First-principles data

TiAl₂ [Cmmm], titanium atoms randomly occupying aluminum lattice sites, defects on 6.2 out of 100 sites in the crystal or 9% of aluminum positions, ferromagnetic start, no atomic motion, orientational average, majority and minority spins conducting in parallel by r2SCAN + Kubo-Greenwood on PBEsol geometries (remark: spin mixing could raise it; this functional tends to overestimate metals' moments; relaxed without spin) → residual electrical resistivity 133 micro-ohm cm, specific residual resistivity of the defects ρ0/c 21 μΩ cm per % of sites
CuAl2 [I4/mcm], randomly placed Ru atoms on Cu sites, 11.9 per 100 lattice sites, or 36% of the Cu sites, atoms at rest, averaged over directions by LDA + Kubo-Greenwood on PBEsol geometries → residual electrical resistivity 54.6 micro-ohm cm, specific residual resistivity of the defects ρ0/c 4.6 μΩ cm per % of sites
AlNi [Pm-3m], copper atoms randomly occupying nickel lattice sites, concentration 12% on the nickel sublattice, 6.1 per 100 sites overall, frozen ions, orientationally averaged by r2SCAN + Kubo-Greenwood on PBEsol geometries → residual electrical resistivity 4.1 micro-ohm cm, specific residual resistivity of the defects ρ0/c 0.67 μΩ cm per % of sites
NiSi₂ [Fm-3m], aluminum atoms randomly occupying silicon lattice sites, concentration 9% on the silicon sublattice, 5.8 per 100 sites overall, frozen ions, orientationally averaged by LDA + Kubo-Greenwood on PBEsol geometries (remark: the extrapolation to zero broadening is over 20% unsure) → residual electrical resistivity 8.4 micro-ohm cm, specific residual resistivity of the defects ρ0/c 1.4 μΩ cm per % of sites
Ir [Fm-3m], randomly placed As atoms on Ir sites, 2.9 per 100 lattice sites, atoms at rest, averaged over directions by r2SCAN + Kubo-Greenwood on PBEsol geometries (remark: spin-orbit coupling, which is left out, would probably raise it) → residual electrical resistivity 14.4 micro-ohm cm, specific residual resistivity of the defects ρ0/c 5.0 μΩ cm per % of sites
NiSi [Pnma], tin atoms randomly occupying silicon lattice sites, concentration 6% on the silicon sublattice, 3.1 per 100 sites overall, frozen ions, orientationally averaged by r2SCAN + Kubo-Greenwood on PBEsol geometries (remark: the extrapolation to zero broadening is over 20% unsure) → residual electrical resistivity 7.5 micro-ohm cm, specific residual resistivity of the defects ρ0/c 2.4 μΩ cm per % of sites
AlNi₃ [Pm-3m], aluminum atoms randomly occupying nickel lattice sites, defects on 2.9 out of 100 sites in the crystal or 4% of nickel positions, ferromagnetic start, no atomic motion, orientational average, majority and minority spins conducting in parallel by LDA + Kubo-Greenwood on PBEsol geometries (remark: the extrapolation to zero broadening is over 20% unsure; may be somewhat high, as the method gives the perfect crystal a resistivity too; spin mixing could raise it; spin-orbit coupling, which is left out, would probably raise it; any ferromagnetism of this host is weak, and may not be real) → residual electrical resistivity 24.1 micro-ohm cm, specific residual resistivity of the defects ρ0/c 8.4 μΩ cm per % of sites
AlCo [Pm-3m], carbon atoms inserted at random interstitial positions, 6.1 defects per 100 lattice sites, initialized ferromagnetically, no phonons, orientationally averaged, Mott two-current model without spin mixing by LDA + Kubo-Greenwood on PBEsol geometries (remark: not checked against measurements; spin mixing could raise it; functionals differ widely on it; not fully relaxed) → residual electrical resistivity 129 micro-ohm cm, specific residual resistivity of the defects ρ0/c 21 μΩ cm per % of sites
amorphous-phase Ti₅₄Si₃₆C₁₀, melt-quenched, static structure by r2SCAN + Kubo-Greenwood on PBEsol geometries (remark: this method missed its lab check on glasses; some light atoms bonded to each other; a learned potential made the glass) → residual electrical resistivity 209 micro-ohm cm
amorphous-phase Ta₄₈Al₁₂N₄₀, melt-quenched, static structure by r2SCAN + Kubo-Greenwood on PBEsol geometries (remark: this method missed its lab check on glasses; a learned potential made the glass) → residual electrical resistivity 283 micro-ohm cm
Cu [Fm-3m], manganese atoms randomly occupying copper lattice sites, 2.9 defects per 100 lattice sites, initialized ferromagnetically, no phonons, orientationally averaged, Mott two-current model without spin mixing by PBEsol + Kubo-Greenwood (remark: over 15% unsure, as the sampled cells differ; spin mixing could raise it severalfold; functionals differ widely on it; from only two cells) → residual electrical resistivity 2.0 micro-ohm cm, specific residual resistivity of the defects ρ0/c 0.69 μΩ cm per % of sites
amorphous Ir36Ta24N40, melt-quenched, atoms at rest by r2SCAN + Kubo-Greenwood on PBEsol geometries (remark: this method missed its lab check on glasses; the true value may be far higher, owing to localization; some light atoms bonded to each other; its elements have begun to separate, so it may depend on the cell's size; not fully relaxed; a learned potential made the glass) → residual electrical resistivity 383 micro-ohm cm
CoSi₂ [Fm-3m], fluorine atoms randomly occupying cobalt lattice sites, concentration 17% on the cobalt sublattice, 5.8 per 100 sites overall, frozen ions, orientationally averaged by PBEsol + Kubo-Greenwood (remark: many defects may have changed form on relaxing; not fully relaxed) → residual electrical resistivity 177 micro-ohm cm, specific residual resistivity of the defects ρ0/c 31 μΩ cm per % of sites
amorphous Ta45Al30N25, melt-quenched, atoms at rest by r2SCAN + Kubo-Greenwood on PBEsol geometries (remark: this method missed its lab check on glasses; a learned potential made the glass) → residual electrical resistivity 234 micro-ohm cm
Ta [Im-3m], randomly placed Ag atoms on Ta sites, 6.0 per 100 lattice sites, atoms at rest, averaged over directions by LDA + Kubo-Greenwood on PBEsol geometries → residual electrical resistivity 27.4 micro-ohm cm, specific residual resistivity of the defects ρ0/c 4.6 μΩ cm per % of sites
amorphous Ru48Mo12N40, melt-quenched, atoms at rest by LDA + Kubo-Greenwood on PBEsol geometries (remark: the same calculation in r2SCAN missed its lab check on glasses; some light atoms bonded to each other; not fully relaxed; a learned potential made the glass) → residual electrical resistivity 182 micro-ohm cm